Calculated properties

Task: estimate the DFT (PBEsol) result for TaC (P63mc, No. 186).
Answer: average DOS within approximately ±0.4 eV of the Fermi level 0.416 states/eV per atom

Task: estimate the DFT (PBEsol) result for HfNb3C4 (R-3m).
Answer: average DOS within approximately ±0.4 eV of the Fermi level 0.320 states/eV per atom

Q: What does RPBE give for a Nb_W center in tetragonal WSi2 (I4/mmm, No. 139) (under -2.4% of biaxial strain in the (001) plane, 1 in 9)?
A: The average DOS within approximately ±0.4 eV of the Fermi level is 0.176 states/eV per atom.

Q: What does DFT (PBEsol) give for a Fe_Rh center in face-centered cubic Rh (12.5% Fe)?
A: The average DOS within approximately ±0.4 eV of the Fermi level is 1.266 states/eV per atom, the near-E_F spin polarization is 10.89 %, the total spin moment m_s of the cell is 3.887 μB and the maximum atom-resolved spin moment is 3.101 μB.

Q: What does rSCAN give for RhPt (R-3m)?
A: The average DOS within approximately ±0.4 eV of the Fermi level is 1.498 states/eV per atom.

Task: estimate the DFT (PBE) result for MgAg (R-3m, No. 166).
Answer: average DOS within approximately ±0.4 eV of the Fermi level 0.318 states/eV per atom

Q: What does DFT (r2SCAN) give for a Sb_Sn center (site 2 of 2) in SnGe2 (P3m1, No. 156) (1 in 8)?
A: The average DOS within approximately ±0.4 eV of the Fermi level is 0.134 states/eV per atom.

Task: estimate the DFT-LDA result for B2 TiOs (Pm-3m, No. 221).
Answer: average DOS within approximately ±0.4 eV of the Fermi level 0.221 states/eV per atom

Q: What does r2SCAN+D3(BJ)-ATM give for a N_C center (site 3 of 4) in Sn2Si3C4Ge (Cm, No. 8) (1 in 12)?
A: The average DOS within approximately ±0.4 eV of the Fermi level is 0.135 states/eV per atom.

Task: estimate the r2SCAN+rVV10 result for Pt5S2Se8 (P-3m1, No. 164).
Answer: average DOS within approximately ±0.4 eV of the Fermi level 0.209 states/eV per atom

Q: What does LAK give for Ir2RhAl3 (P-3m1, No. 164) (remark: doubtful)?
A: The average DOS within approximately ±0.4 eV of the Fermi level is 0.263 states/eV per atom.

Task: estimate the PBE+D3(BJ) result for Sc2CuS3Se (P-6m2, No. 187).
Answer: average DOS within approximately ±0.4 eV of the Fermi level 0.290 states/eV per atom, near-E_F spin polarization -29.89 % and maximum atom-resolved spin moment 0.170 μB